Compound & Space group & Case & Theory & Remark & ²⁹Si Fermi contact term [MHz] & Anisotropic ²⁹Si hyperfine constant b (A∥ = a + 2b) [MHz] \\
\hline
4H-SiC & P63mc & interstitial Ir, 4H polytype, charge +2, spin 1/2, about Cs symmetry, nucleus: Si with 4 C at 1.85 to 1.94 Å, 2.68 Å from the atom with the most spin & PBEsol on HSE06 geometries & this charge is never the stable one; sensitive to the k-mesh; the isotropic part lacks core polarization & -31.9 & -1.43 \\